First-principles data

r2SCAN predicts that TiNbO4 (Cm) has a volume per atom of 12.7 A^3/atom.

vdW-DF-cx predicts that a two-dimensional structure of ZrPtSe2Te2 (Pm, monoclinic) (2 layers) has a density of states within about 0.2 eV of the Fermi energy of 0.175 states/eV per atom.

MS2 predicts that a (001)-oriented film of RuCoSi2 (about 9 Å thick) has a density of states within about 0.2 eV of the Fermi energy of 0.409 states/eV per atom.

PBE gives the (11-20) face of ZrWN2 (P-6m2, hexagonal) (3.6 Å film) a vacuum work function of 3.13 eV.

r2SCAN predicts that the neutral v_Ti defect in HfTi2VO8 (Cmmm, orthorhombic) (24-atom cell) (remark: doubtful) has a near-EF spin polarization of -30.58 %.

PBE predicts that the (100) face of LaMnFeGe2 (I-4m2, tetragonal) (6.2 Å film) has a surface formation energy of 1.42 J m⁻².

LDA predicts that the (110) face of rock salt tantalum monocarbide (Fm-3m, cubic) (9.4 Å film) (remark: doubtful: it includes the strain energy of another functional's geometry) has a surface formation energy of 3.89 J m⁻². Measurements on TaC (phase not stated) find a mean surface energy of 1.29 J/m² (1373 K).

PBEsol gives a sheet of Sn2Ge2S4Te3Se a mean NN distance of 2.581 Å, a thickness d from the bottommost to the topmost atom of 3.371 Å, a cell length a of 7.319 Å, a lattice constant b of 12.61 Å, a mean bond length at the Se site for 3-fold coordination of 2.590 Å and a mean bond length at the Te site for 3-fold coordination of 2.880 Å.

PBE+D3(BJ) predicts that Sb4SSe2Te3 (Cm, monoclinic) has a mean interlayer spacing ⟨d⟩ of 9.644 Å.

r2SCAN gives the O_Cl defect in Ca3AsCl3 (Pm-3m, cubic) (1 in 12) (remark: doubtful: the moment doesn't fit the electron count, so bands are partly filled on this k-mesh) a net magnetic moment of the simulation cell (spin only) of 0.773 μ_B and a highest spin moment of any atom of 0.073 μ_B.

PBEsol predicts that the (110) face of Sc2CN (P4/mmm, tetragonal) (6.9 Å film) has a vacuum work function of 4.22 eV.

PBE+D4 gives the (010) face of GaAl2As3 (Imm2, orthorhombic) (6.0 Å film) an electron affinity (EA) of 4.67 eV.

r2SCAN gives K2AgInBr6 (Fm-3m) a volume per atom of 32.7 A^3/atom.

PET-OMAD-S (machine-learned potential) gives Sn3Se2Te (Immm, orthorhombic) a formation energy per atom of -0.38 eV atom⁻¹.

r2SCAN gives the La_Ba defect in BaSrHfTiO6 (F-43m, cubic) (1 in 4) a calculated largest spacing between adjacent energy levels near the Fermi level of 3.161 eV and a calculated E_LUMO − E_HOMO of 0.000 eV.

vdW-DF-cx gives a two-dimensional structure of SnSTe (P3m1, trigonal) (1 layer) an energy of cleavage of 0.42 J m⁻².

TPSS predicts that the (010) face of Ge2STe (Cm, monoclinic) (8.0 Å film) (remark: doubtful: it includes the strain energy of another functional's geometry) has a surface formation energy of 0.17 J m⁻².

PBEsol gives the Mg_Zn defect in Ir2ZnB2 (I4/mmm, tetragonal) (1 in 5) a calculated E_LUMO − E_HOMO of 0.000 eV.

PBEsol gives WMoSi4 (P21/m) a density of states within about 0.4 eV of the Fermi energy of 0.120 states/eV per atom.

PBEsol gives the (010) face of hafnium zirconate (P21/m, monoclinic) (7.1 Å film) a surface formation energy of 1.15 J m⁻².

PBE gives the (001) face of rutile-type ruthenium oxide (6.2 Å film) a density of states within about 0.2 eV of the Fermi energy of 0.573 states/eV per atom.

PET-OMat-S (machine-learned potential) gives a neutral Nb vacancy (next to 3 S and 3 Se) in Nb2S3Se (P3m1) (24-atom cell, from the pure elements) (remark: doubtful: it includes the strain energy of another functional's geometry) a formation enthalpy of 4.38 eV.

PBEsol predicts that a (100)-oriented film of SnGeSiN4 (about 14 Å thick (on the ordered crystal's own axes), with Pb for the outermost Sn) has a vacuum work function of 5.31 eV.

PBEsol gives the (100) face of Na2CdSnTe4 (I-42m, tetragonal) (12.3 Å film) a surface formation energy of 0.19 J m⁻².